First-principles data

diamond cubic Si, Ru_i, charge -1, spin 1/2, about D2d symmetry, nucleus: Si with 4 Si at 2.35 to 2.36 Å, 4.48 Å from the atom with the most spin, mean of 4 alike by DD-PBE0 on HSE06 geometries (remark: the isotropic part lacks core polarization) → isotropic ²⁹Si hyperfine coupling a 2.99 MHz, axial ²⁹Si hyperfine coupling b (A∥ = a + 2b) -0.28 MHz
β-Si3N4, (Si_N + V_N) complex, charge +1, spin 1/2, on the N site with 3 Si at a mean 1.73 Å and the N site with 3 Si at a mean 1.74 Å, about C1 symmetry, nucleus: Si with 4 N at 1.72 to 1.74 Å, 5.93 Å from the atom with the most spin by PBEsol on HSE06 geometries (remark: the isotropic part lacks core polarization) → isotropic ²⁹Si hyperfine coupling a -23.0 MHz, axial ²⁹Si hyperfine coupling b (A∥ = a + 2b) -1.88 MHz
α-quartz SiO2, Cu_Si, charge 0, spin 3/2, about C2 symmetry, nucleus: Si with 4 O at 1.61 Å, 5.84 Å from the atom with the most spin, mean of 2 alike by DD-PBE0 on HSE06 geometries (remark: the isotropic part lacks core polarization) → isotropic ²⁹Si hyperfine coupling a -0.41 MHz, axial ²⁹Si hyperfine coupling b (A∥ = a + 2b) -0.14 MHz
4H-SiC, (B_Si + H_i) complex, 4H polytype, charge -1, spin 1/2, on the hexagonal site of Si, about C3v symmetry, nucleus: Si with 4 C at 1.88 to 1.91 Å, 3.09 Å from the atom with the most spin, mean of 6 alike by PBEsol on HSE06 geometries (remark: the isotropic part lacks core polarization) → isotropic ²⁹Si hyperfine coupling a -6.50 MHz, axial ²⁹Si hyperfine coupling b (A∥ = a + 2b) -1.59 MHz
zinc-blende SiGe, (V_Ge + F_i) complex, an ordered alloy, charge -1, spin 1, about Cs symmetry, nucleus: Si with 4 Ge at 2.40 to 2.42 Å, 2.42 Å from the atom with the most spin, mean of 2 alike, the higher in isotropic coupling's size of 2 such by HSE06 (remark: the isotropic part lacks core polarization) → isotropic ²⁹Si hyperfine coupling a -12.9 MHz, axial ²⁹Si hyperfine coupling b (A∥ = a + 2b) -2.66 MHz
Si2N2O (Cmc21), vacancy of O next to a vacancy of Si, charge -1, spin 1/2, about C1 symmetry, nucleus: Si with 3 N at 1.63 to 1.78 Å and 1 O at 1.67 Å, 4.45 Å from the atom with the most spin by r2SCAN on HSE06 geometries (remark: the isotropic part lacks core polarization) → isotropic ²⁹Si hyperfine coupling a -11.1 MHz, axial ²⁹Si hyperfine coupling b (A∥ = a + 2b) -1.49 MHz